Computed values

r2SCAN run on ordered Hg0.5Zn0.5S [Cm, monoclinic] finished: nearest neighbours (Zn–S) = 2.32 Å, nearest neighbours (Hg–S) = 2.55 Å
r2SCAN+rVV10 run on Ta2CSe2 [P-3m1, trigonal] finished: nearest neighbours (Ta–C) = 2.23 Å, nearest neighbours (Ta–Se) = 2.61 Å
r2SCAN run on Sn3SbF9 [Pbcm] finished: nearest neighbours (Sb–F) = 1.94 Å, nearest neighbours (Sn–F) = 2.07 Å
r2SCAN run on tetragonal lanthanum oxide fluoride finished: nearest neighbours (La–O) = 2.39 Å, nearest neighbours (La–F) = 2.63 Å
r2SCAN+rVV10 run on TiP2O6F2 [P-3, trigonal] finished: nearest neighbours (P–O) = 1.51 Å, nearest neighbours (P–F) = 1.54 Å, nearest neighbours (Ti–O) = 1.93 Å
r2SCAN run on Ca2NiPtO6 [C2/m, monoclinic] finished: nearest neighbours (Ni–O) = 1.90 Å, nearest neighbours (Pt–O) = 2.01 Å, nearest neighbours (Ca–O) = 2.25 Å
r2SCAN+rVV10 run on SrGe2I6 [C2/m] finished: nearest neighbours (Ge–I) = 2.96 Å, nearest neighbours (Sr–I) = 3.23 Å
r2SCAN run on GdPt2Sn [P63/mmc, hexagonal] finished: nearest neighbours (Pt–Sn) = 2.74 Å, nearest neighbours (Gd–Pt) = 3.02 Å